First-principles data

| Crystal | Symmetry | System | Theory | Remark | Result |
|---|---|---|---|---|---|
| amorphous In-Ga-O with In:Ga = 3:1 | - | In atom (with a share of the trapped electrons; neighbours O at 2.18, 2.24, 2.29 and 2.33 Å; nearest metal In at 3.00 Å; 2.67 Å from the defect) at an O vacancy holding one H (charge -1; as H on metal; the missing O was bonded to 3 In and 1 Ga; nearest metals In at 2.1 Å, In at 2.2 Å, Ga at 2.5 Å, In at 2.7 Å and In at 3.6 Å) | LAK ΔSCF on r2SCAN geometries | not checked against measurements; a learned potential made the glass; it may ionize in a larger cell; metals trap two of the electrons, and in HSE06 such forms are almost never as stable as charge +1; without the cell's charged background, about 0.2 eV higher per unit of positive charge | In 3d core-level binding energy shift relative to the In average in the defect-free film -0.66 eV |
| bare wurtzite ZnO(10-10) | - | S atom (bonded to H and C, and to Zn of the surface) of intact adsorbed EtSH, coverage 0.75 per nm² | PBEsol ΔSCF on r2SCAN+rVV10 geometries | not checked against measurements; at best metastable, as a reacted form is lower | S 2p3/2 CLS (ref. S bonded to H and C in EtSH gas) 0.29 eV |
| 4-atom Bi cluster on bare W-terminated WC(0001) | - | lowest-lying isomer found, unreacted with the support | DFT-PBEsol | the same calculation in r2SCAN+rVV10 missed its lab check; a larger cell may hold a lower, longer shape | Eb/n relative to isolated adatoms (positive = attractive) 0.11 eV; ΔE for detaching one adatom to infinite separation on the surface 0.11 eV; cluster binding energy per atom with respect to atoms in vacuum (> 0 if bound) 4.54 eV; fragmentation energy into adsorbed clusters of 2 and 2 atoms 0.36 eV |
| gas-phase conversion of HfFI₃ to HfF₂I₂ via protonolysis by HF with release of HI | - | - | CCSD(T)//ωB97X-D3(BJ) | the same calculation in ωB97M-V missed its lab check on transition metals' reaction enthalpies | enthalpy of reaction at 298 K -31.7 kJ mol⁻¹ |
| 4H-carborundum | - | Mg–F defect pair (Mg_Si–Fᵢ), 4H polytype, charge 0, spin 1/2, on the quasi-cubic site of Si, about Cs symmetry, nucleus: Si with 4 C at 1.86 to 1.93 Å and 1 Mg at 2.64 Å, 1.86 Å from the atom with the most spin | DFT-HSE06 | the isotropic part lacks core polarization | eigenvalue of A(²⁹Si) closest to zero 25.9 MHz; intermediate-magnitude principal value of the ²⁹Si hyperfine tensor 28.9 MHz; silicon-29 hyperfine interaction along the principal axis of strongest coupling 30.4 MHz |
| reaction MoCp(CO)2(NO)* → MoCp(CO)2* + NO* on Mo(321) precovered with 10.8 H per nm² | - | slab cell with a surface area of 1.67 nm² | r2SCAN+rVV10//rev-vdW-DF2 | the same calculation in rev-vdW-DF2 missed its lab check on clean surfaces' barriers; an adsorbed state may be short-lived; a lower path, on which other bonds change too, may exist | reaction barrier measured from the adsorbed reactant 0.88 eV |
| gaseous GaH2(OMe) | - | name: dihydrido(methoxo)gallium | G0W0@ωB97X-D3(BJ)//ωB97X-D3(BJ) | not checked against measurements | binding energy of occupied level 2 counted down from the HOMO, degenerate levels counted once 10.8 eV; binding energy of occupied level 3 counted down from the HOMO, degenerate levels counted once 11.7 eV; binding energy of occupied level 4 counted down from the HOMO, degenerate levels counted once 13.9 eV; binding energy of occupied level 5 counted down from the HOMO, degenerate levels counted once 15.2 eV; binding energy of occupied level 6 counted down from the HOMO, degenerate levels counted once 16.5 eV; binding energy of occupied level 7 counted down from the HOMO, degenerate levels counted once 21.9 eV |
| H-terminated Si(111) with 5.2 H per nm² replaced by Cl | - | one impact of a neutral 50 eV Ar atom, perpendicular incidence, target point 0.1 Å from the highest Si, line 0.10 Å from H lying 1.5 Å above the top and 0.10 Å from Si lying at the top, substrate at 0 K | r2SCAN molecular dynamics | one trajectory, not a mean | final kinetic energy of the remaining atoms after 454 fs 2.80 eV; final potential energy gain after 454 fs 12.02 eV; E_diss (damping into the surrounding solid, end of the 454 fs run) 21.02 eV |
| the gas-phase dissociative ionization e⁻ + Mn(OH)(acac) → Mn(OH) + acac⁺ (rearranged) + 2 e⁻ | - | acac: acetylacetonato | B2GP-PLYP-D3(BJ)//ωB97X-D3(BJ) | not checked against measurements | 0 K thermochemical threshold energy 12.89 eV |
| amorphous In-Ga-Zn-O (In:Ga:Zn = 2:3:1) | - | Zn atom (bonded to 4 O; 3.32 Å from the defect) at an O vacancy (charge +2; the missing O was bonded to 3 In; nearest metals In at 2.2 Å, In at 2.4 Å, In at 2.7 Å, Ga at 2.8 Å and Zn at 3.3 Å) | DFT-r2SCAN | not checked against measurements; a learned potential made the glass; without the cell's charged background, about 0.2 eV higher per unit of positive charge; with the core hole its sign may differ | Zn 1s binding energy shift in the initial-state approximation, relative to the Zn mean in the pristine film 0.23 eV; change in the atom's initial-state Zn 1s binding energy on introducing the defect 0.02 eV |
| alpha-aluminum(III) oxide | - | Ga–Ge defect pair (Ga_Al–Ge_Al), charge -1, atom: Ge with 6 O at 2.07 to 2.30 Å, part of the defect | DFT-r2SCAN | - | QTAIM atomic charge of Ge in the ground state 1.36 e |
| amorphous In-Ga oxide (In:Ga = 1:2) | - | Ga atom (bonded to 5 O; 3.10 Å from the defect) at interstitial H (charge -1; as a hydroxyl; nearest metals Ga at 2.4 Å, In at 2.8 Å, Ga at 2.9 Å, Ga at 3.1 Å and Ga at 3.4 Å) | HSE06 on r2SCAN geometries | such values missed their lab check; a learned potential made the glass; metals trap two of the electrons, and in HSE06 such forms are almost never as stable as charge +1 | C_Q (e²qQ/h) of ⁷¹Ga 16.2 MHz |
| wurtzite GaN | P63mc | As on N's site next to B on Ga's site, charge +2 | DFT-r2SCAN | such values missed their lab check, which had only other elements | defect-induced change in the 2p binding energy of one gallium atom 2.9 Å from the center of the defect (initial-state model, relative to the perfect crystal) 1.22 eV; gallium 2p initial-state chemical shift in binding energy, referenced to the perfect lattice and averaged over the 2 atoms in the lower-valued of 2 distinct sets lying 3.0 Å from the centre of the defect 0.82 eV; initial-state Ga 2p core-level binding energy shift relative to the pristine crystal for an atom 3.0 Å from the defect center (higher value of 2 inequivalent site types at that distance) 0.99 eV; initial-state Ga 2p core-level binding-energy shift relative to the perfect crystal, averaged over 2 atoms 3.1 Å from the defect center 1.00 eV; Ga 2p binding energy shift from the defect-free crystal in the initial-state approximation, for one atom 3.2 Å from the defect centre (lower value of 2 site types at this distance) 0.79 eV; initial-state Ga 2p core-level binding energy shift relative to the pristine crystal for an atom 3.2 Å from the defect center (higher value of 2 inequivalent site types at that distance) 0.85 eV |
| lanthanum and vanadium co-doped tetragonal-phase HfO₂ (P42/nmc), at 6.25% and 6.25% of cation sites, respectively | - | cell and ions relaxed to zero stress, single Hf₂₈La₂V₂O₆₄ SQS cell | r2SCAN+rVV10 | not checked against measurements; the tetragonal cell is distorted, and is tetragonal only on average | shortest lattice parameter of the pseudocubic cell 5.082 angstrom; intermediate pseudo-cubic cell parameter 5.112 angstrom; maximum pseudocubic lattice parameter 5.196 angstrom |
| single Co adatom on Ta(110) with Ru in a quarter of its top layer | - | - | r2SCAN+rVV10 | the added element's arrangement is assumed | adatom–Ru bond length (shortest) at the most stable site 2.42 angstrom; zad − z_top(clean) at the lowest-energy site 1.56 angstrom; Bader charge at the lowest-energy site -0.37 e; adatom local spin magnetic moment, magnitude, by Hirshfeld analysis at the energetically most favorable site 1.91 μB |
| clean nickel (111) surface | - | ordered monolayer of the carboxylic acid C9H18O2 (R-COOH → RCOO* + ½ H2, R = octyl), molecules packed at 3.85 per nm², 1 to a cell | BEEF-vdW on rev-vdW-DF2 geometries | not checked against measurements | monolayer formation energy per molecule from the uncoated substrate and the vapor (negative values favorable) -1.19 eV; bare-substrate work function 5.28 eV |
| amorphous In-Ga-Zn-O (In:Ga:Zn = 3:2:1) | - | O atom (neighbours In at 2.06 Å (which has 5 O), In at 2.07 Å (6 O), In at 2.14 Å (6 O)), no defects, quench #5 | HSE06 ΔSCF on r2SCAN geometries | not checked against measurements; a learned potential made the glass | O 1s core-level binding energy shift relative to the O average in the defect-free film -0.69 eV |
| Sr-doped monoclinic Hf₀.₅Zr₀.₅O₂ (P21/c) with Sr on 3.12% of cation sites and charge-compensating vacancies on 1.56% of O sites | - | +1% biaxial strain relative to the polar phase's (111) plane, lowest-energy orientation for this phase, one Zr₁₆Hf₁₅SrO₆₃ SQS cell | r2SCAN+rVV10 | - | mean of the two in-plane normal stresses (positive in tension) -4.9 GPa |
| wurtzite Ga₀.₆₇Sc₀.₃₃N(0001) film sandwiched between Ni-terminated NiAl(001) electrodes under short-circuit conditions | - | 8-cation-layer monodomain film, minority cations ordered in zigzag chains, sharp interfaces, CsCl-structure NiAl electrodes strained to the film lattice | r2SCAN+rVV10 | this method missed its lab check; includes any change in the interface's bonding | Φn(P away from electrode) − Φn(P toward electrode) 0.41 eV; λ_eff 0.016 angstrom |
| InGaZnO₄ in the amorphous state | - | O atom (neighbours Zn at 2.07 Å (which has 5 O), In at 2.09 Å (4 O), In at 2.12 Å (5 O), Zn at 2.13 Å (4 O); 2.48 Å from the defect) at an O vacancy holding one H (charge 0; as H on metal; the missing O was bonded to 2 In and 1 Zn; nearest metals In at 2.0 Å, In at 2.0 Å, Zn at 2.2 Å, Ga at 2.9 Å and Ga at 3.0 Å) | LAK on r2SCAN geometries | a learned potential made the glass; it may ionize in a larger cell; this form is never the stable one in HSE06 | local s spin magnetization inside the PAW sphere 0.004 electrons; p-electron spin moment of the atom within its PAW sphere 0.055 electrons |
| In substituted at the W position in non-crystalline WSi₂ | - | site-averaged | PBEsol on r2SCAN geometries | not checked against measurements; a learned potential made the glass; sites were chosen for an easy hop of the host's atom | hopping barrier to a neighbouring vacant W site 0.81 eV |
| wurtzite aluminium nitride | P6₃mc | Sr-on-Al substitution (Sr_Al), charge 0, spin 1/2, about Cs symmetry, nucleus: Al with 4 N at 1.86 to 1.93 Å, 1.93 Å from the atom with the most spin | PBEsol on HSE06 geometries | - | aluminum-27 nuclear quadrupole coupling eQV_zz/h 7.87 MHz; local spin population from Voronoi analysis 0.003 electrons |
| antiparallel bilayer of CdI2-type ZnBr2 on GaSe midway between AbbA BaC and AbbA CbA stacking | - | stacking sequence read from the bottom up, capital letters denote anions, lattice-matched by strain | rev-vdW-DF2 | not checked against measurements | dipole potential step (upper vacuum relative to lower vacuum) 66.1 mV |
| hydroxylated α-cristobalite SiO₂(101) (single silanols, 4.9 OH/nm²) | - | band of the Si-O stretch of OH bonded to Si (mixed with the bend of OH bonded to Si; motion of the slab's own bonds; the higher in wavenumber of 2 such; one mode per cell) at the reacting site before the step Zr-O-H* + Hf(NMe2)4 → Zr-O-Hf(NMe2)3* + HNMe2 (earlier: ZrCl4 binds at O-H and loses Cl as HCl, then H2O replaces the grafted group's Cl with OH, releasing HCl (three times)), 1.6 nm² per periodic cell | rev-vdW-DF2 | not checked against measurements | surface-normal component of the infrared intensity per cell 63 km/mol |
| InAs | F-43m | cleavage on the (100) plane, cut between atomic planes 1.53 Å apart, with In outermost on one side and As on the other | DFT-r2SCAN | may depend on the slab's thickness; on a k-mesh that may miss the band edges | calculated Eg in the large-separation limit of rigid cleavage 0.00 eV |
| Al(CH₃)₃* ⟶ Al(CH₃)₂* + CH₃* on Al/Ir-terminated IrAl(110) with a CH₂CHCH₂ areal density of 2.9 per nm² | - | slab cell with a surface area of 1.02 nm² | r2SCAN+rVV10//rev-vdW-DF2 | the same calculation in rev-vdW-DF2 missed its lab check on clean surfaces' barriers; no saddle, as the path falls straight to the products | maximum energy along the proposed path relative to the separately adsorbed products 0.66 eV; E_max(proposed path) − E(gas-phase reactant) -1.71 eV |
| AlH2(Me-amd) adsorbed on Al-terminated NiAl(100) | - | Me-amd: N,N'-dimethylacetamidinate | rev-vdW-DF2 | this method missed its lab check on binding energies | Gibbs adsorption energy within the harmonic approximation at 200 °C and 10 Pa -2.02 eV; Gibbs adsorption energy within the harmonic approximation at 300 °C and 10 Pa -1.67 eV; Gibbs adsorption energy within the harmonic approximation at 400 °C and 10 Pa -1.32 eV |
| decomposition of surface-bound CH₂CHCHC to surface-bound CHCHCHC and hydrogen adatom on Pt(111) | - | - | optB88-vdW//rev-vdW-DF2 | the same calculation in rev-vdW-DF2 missed its lab check | reaction barrier measured from the adsorbed reactant 0.85 eV |
| O atom in an interstitial position near the boundary between orthorhombic Hf₀.₅Zr₀.₅O₂(100) and amorphous Al₂O₃ | - | 4.7 Å into the orthorhombic Hf0.5Zr0.5O2 from interface 2, bonded to 1 Hf + 2 Zr at charge 0, bonded to 2 Hf + 2 Zr at charge -2 | HISS | one site in one model; the defect moves or rebonds away from this site; its depth differs with its charge; the same calculation in HSE06 missed its lab check | disproportionation energy U_eff for 2 D^q → D^(q+1) + D^(q−1), q = -1 -1.22 eV |
| SiH₃N(CH₃)₂* → SiH₂N(CH₃)₂* + H* on tetragonal MoSi₂(112), Si-terminated, 8.1 CO nm⁻² precoverage | - | slab cell with a surface area of 1.24 nm² | RPBE//rev-vdW-DF2 | the layer has a lower arrangement that the search missed; the surface itself rearranges; counts from the reactant's rearranged layer; the top may be too high, as its layer is in a higher form than the reactant's; may include a further rebuilding of the surface; only an estimate, as no saddle converged | ETS relative to the gas-phase reactant 1.27 eV |
| 1.56 at.% Mn-substituted Si (Fd-3m, impurity density 7.7×10²⁰ cm⁻³) | - | periodic impurity array (q = 0), undoped r2SCAN latt. params., site sym. -43m, w/o SOC | HSE06 on r2SCAN geometries | not checked against measurements; the valence band edge is ill-defined | energy shift on doping of the lowest component of the split valence band maximum in the majority-spin channel -0.319 eV; spectral weight of the lowest majority-spin VBM-derived level 59 %; shift of the second-lowest majority-spin VBM-derived level upon doping 0.882 eV; majority-spin spectral weight of the second-lowest VBM sublevel 38 % |
| amorphous In-Ga-Zn-O (In:Ga:Zn = 3:1:2) | - | O atom (bonded to 3 In and 1 Ga; 3.07 Å from the defect) at an O vacancy holding one H (charge +1; as H on metal; the missing O was bonded to 1 In and 2 Zn; nearest metals Zn at 1.9 Å, Zn at 2.0 Å, In at 2.1 Å, In at 3.3 Å and Ga at 3.4 Å) | LAK on r2SCAN geometries | such values missed their lab check; a learned potential made the glass | NQCC C_Q for ¹⁷O 3.25 MHz |